Simulation summary

HSE06 gives K2Ni(SeO4)2·6H2O (P21/c) a computed band gap of 5.52 eV.
HSE06 gives C3H6N7NaO2 (#15) a computed band gap of 5.52 eV.
HSE06 predicts that Sr6Ag2NS (#14) has a computed band gap of 0.00 eV.
HSE06 predicts that Ba6Au3Sb (#11) has a computed band gap of 0.00 eV.
HSE06 gives CsNa3TiO4 (P-1) a computed band gap of 5.13 eV.
HSE06 predicts that CsRbPtS2 (Imm2) has a computed band gap of 2.38 eV.
HSE06 gives CaZr2TeO8 (#65) a computed band gap of 3.94 eV.
r²SCAN predicts that RbLi6IrO6 (R-3m) has a computed band gap of 0.38 eV.
HSE06 predicts that Sb2O2(SO4) (#18) has a computed band gap of 5.22 eV.
HSE06 gives Cs2PuBr2Cl4 (I4/mmm) a computed band gap of 2.82 eV.
HSE06 predicts that Rb2TcI5Br (I4mm) has a computed band gap of 1.79 eV.
HSE06 predicts that ZnNb6S8 (#147) has a computed band gap of 0.00 eV.